Computed values

I-42d ZnSnP2(100) on Fd-3m ZnGa2O4(100)
functional: r²SCAN+rVV10 with HSE06 band edges
valence band lineup (ZnSnP2 measured from ZnGa2O4): 2.60 eV
conduction band lineup (ZnSnP2 measured from ZnGa2O4): -0.106 eV

Mg3NF3(100)/FeAs2(101) heterojunction
functional: r²SCAN+rVV10 with HSE06 band edges
valence band lineup (Mg3NF3 measured from FeAs2): -2.03 eV
conduction band lineup (Mg3NF3 measured from FeAs2): 2.13 eV

KCl(100)/RbSmSe2(0001) heterojunction
functional: r²SCAN+rVV10 with HSE06 band edges
remark: 4f levels left out
valence band lineup (KCl measured from RbSmSe2): -4.04 eV
conduction band lineup (KCl measured from RbSmSe2): 0.0411 eV

Fm-3m Ar(100) on Pnma Sr2Sn(100)
functional: r²SCAN+rVV10 with HSE06 band edges
valence band lineup (Ar measured from Sr2Sn): -9.06 eV
conduction band lineup (Ar measured from Sr2Sn): 0.821 eV

BaZrO3(100)/monoclinic Ga2O3(100) heterojunction
functional: r²SCAN+rVV10 with HSE06 band edges
valence band lineup (BaZrO3 measured from Ga2O3): 0.241 eV
conduction band lineup (BaZrO3 measured from Ga2O3): 0.752 eV

MgO2H2(0001)/Si2N2O(110) heterojunction
functional: r²SCAN+rVV10 with HSE06 band edges
valence band lineup (MgO2H2 measured from Si2N2O): -0.719 eV
conduction band lineup (MgO2H2 measured from Si2N2O): -0.826 eV

MoO3(100)/Si(110) heterojunction
functional: r²SCAN+rVV10 with HSE06 band edges
valence band lineup (MoO3 measured from Si): -2.47 eV
conduction band lineup (MoO3 measured from Si): -0.380 eV

BP(110)/SiC(100) [F-43m] heterojunction, lattice match 2
functional: r²SCAN+rVV10 with HSE06 band edges
valence band lineup (BP measured from SiC): 1.61 eV
conduction band lineup (BP measured from SiC): 1.34 eV

P-3m1 MgCl2(0001) on Fm-3m Cs2TeCl6(111)
functional: r²SCAN+rVV10 with HSE06 band edges
valence band lineup (MgCl2 measured from Cs2TeCl6): -2.45 eV
conduction band lineup (MgCl2 measured from Cs2TeCl6): 1.37 eV

Pnma MoO3(100) on I41/amd TiO2(112)
functional: r²SCAN+rVV10 with HSE06 band edges
valence band lineup (MoO3 measured from TiO2): -1.78 eV
conduction band lineup (MoO3 measured from TiO2): -2.17 eV

Sr2Ta2O7(010)/Bi2OS2(001) heterojunction
functional: r²SCAN+rVV10 with HSE06 band edges
valence band lineup (Sr2Ta2O7 measured from Bi2OS2): -2.49 eV
conduction band lineup (Sr2Ta2O7 measured from Bi2OS2): 0.933 eV

Pnma SrSnO3(001) on F-43m ZnSe(110)
functional: r²SCAN+rVV10 with HSE06 band edges
valence band lineup (SrSnO3 measured from ZnSe): -2.56 eV
conduction band lineup (SrSnO3 measured from ZnSe): -1.32 eV